Si3C2Ge in P3m1 / r²SCAN / density of states within about 0.2 eV of the Fermi level 0.157 states/eV per atom
ordered W<sub>0.5</sub>Mo<sub>0.5</sub>N in No. 194 / PBE / density of states within about 0.2 eV of the Fermi level 0.360 states/eV per atom / shear modulus (Hill average) 204.0 GPa / Young's modulus (Hill average) 516.3 GPa / elastic constant C11 608.6 GPa / elastic constant C12 236.8 GPa / elastic constant C13 216.7 GPa
Ge<sub>2</sub>Ni<sub>2</sub>Pt<sub>4</sub>Si in No. 38, -3% (001) biaxial strain, out-of-plane dimension fixed / PBE / density of states within about 0.2 eV of the Fermi level 0.217 states/eV per atom
As<sub>2</sub>Ba<sub>2</sub>Mn<sub>3</sub>O<sub>2</sub> in No. 119, uniaxial [110] strain of -3% / PBEsol / density of states within about 0.2 eV of the Fermi level 0.434 states/eV per atom / largest spin moment on one atom 3.075 μB / energy relative to the unstrained cell 4.450 meV/atom / uniaxial stress, positive in tension -2.011 GPa